Simulation summary

Σ89 (850)[001] symmetric tilt grain boundary in fcc Cu by r²SCAN (remark: not checked against measurements) -> work of separation 2.92 J/m²
Σ59 (7-13) symmetric [11-2] tilt boundary in fcc gold by RPBE (remark: not checked against measurements; a lower structure may exist) -> work of separation 0.99 J/m²
metal-to-metal interface of bcc W(001) with an interfacial Cl dose of 8.3 × 10¹⁴ at/cm², stacking from bottom to top, close-packed rows parallel by RPBE (remark: the same calculation in r2SCAN missed its lab check; an idealized interface; the parted faces rebuild) -> work of separation (at the weakest cut) 0.72 J/m²
Σ49 (853)[-111] symmetric tilt grain boundary in bcc Mo by r²SCAN (remark: not checked against measurements) -> work of separation 4.53 J/m²
Σ39 (752)[-111] symmetric tilt grain boundary in fcc Ir by GGA-PBEsol (remark: not checked against measurements) -> work of separation 4.71 J/m²
MoSi2–C–MoSi2 sandwich with C11b-structure (110) leads and 7.1 interlayer atoms per nm², stacking from bottom to top, close-packed rows parallel by RPBE (remark: the same calculation in r2SCAN missed its lab check; an idealized interface; a lower structure may exist) -> work of separation (at the weakest cut) 2.64 J/m²
Σ75 (7-51)[11-2] symmetric tilt grain boundary in fcc Rh by r²SCAN (remark: not checked against measurements) -> work of separation 4.09 J/m²
symmetric Σ17 (410) tilt boundary about [001] in rock-salt-structured MgO by r²SCAN (remark: not checked against measurements) -> work of separation 1.22 J/m²
the Σ13 (510)[001] symmetric tilt grain boundary in fcc Al by GGA-PBEsol (remark: not checked against measurements; the work of separation may be too high) -> work of separation 1.78 J/m²
C54 TiSi2(001) / 7.7 C atoms per nm² / bcc Mo(110) junction, layers listed bottom to top, 4:11 surface-cell match, strain up to 2%, close-packed rows of each crystal rotated 13° from those of the previous one, a < b < c setting by GGA-PBEsol (remark: the same calculation in r2SCAN missed its lab check; an idealized interface; the parted faces rebuild; a lower structure may exist) -> work of separation (at the weakest cut) 3.49 J/m²
(33-62) TB in WC-type TaN by r²SCAN (remark: not checked against measurements; the cut leaves faces that lie above the crystal's plain ones) -> work of separation 4.48 J/m²
Σ83 (119)[1-10] symmetric tilt grain boundary in rock-salt TiN by RPBE (remark: not checked against measurements) -> work of separation 1.00 J/m²
Σ67 (337)[1-10] symmetric tilt grain boundary in rock-salt ZrN by RPBE (remark: not checked against measurements; a lower structure may exist; may depend on the cell's size) -> work of separation 2.02 J/m²
the Σ37 (610)[001] symmetric tilt grain boundary in diamond-cubic Si by r²SCAN (remark: not checked against measurements) -> work of separation 2.38 J/m²
NiAl(110)/N/NiAl(110) sandwich (CsCl-type NiAl, 12.1 N atoms per nm²), stacking from bottom to top, close-packed rows parallel by RPBE (remark: the same calculation in r2SCAN missed its lab check; an idealized interface; the parted faces rebuild; a lower structure may exist) -> work of separation (at the weakest cut) 1.87 J/m²
Σ3 (112)[1-10] symmetric tilt grain boundary in diamond-cubic Ge by GGA-PBEsol (remark: not checked against measurements) -> work of separation 1.82 J/m²